Q: What does r²SCAN give for tetragonal BaCuIn2Ge in I4mm?
A: The states at the Fermi level is 0.28 per eV per atom.

Task: estimate the r²SCAN result for monoclinic HfNbCoSi2 in C2/m.
Answer: states at the Fermi level 0.47 per eV per atom

Q: What does r²SCAN give for Th3Ge2 in P4/mbm?
A: The states at the Fermi level is 0.82 per eV per atom.

Task: estimate the r²SCAN result for tetragonal MgZr4Zn3 in P4/mmm.
Answer: states at the Fermi level 0.23 per eV per atom

Q: What does r²SCAN give for monoclinic Fe4Rh2Ir3 in C2/m?
A: The states at the Fermi level is 0.61 per eV per atom.

Task: estimate the r²SCAN result for rhombohedral Mg2HfTi in R3m.
Answer: states at the Fermi level 0.49 per eV per atom

Q: What does r²SCAN give for orthorhombic ScPd4 in Imma?
A: The states at the Fermi level is 0.56 per eV per atom.

Task: estimate the r²SCAN result for MgPd2Zn2 in C2/m.
Answer: states at the Fermi level 0.23 per eV per atom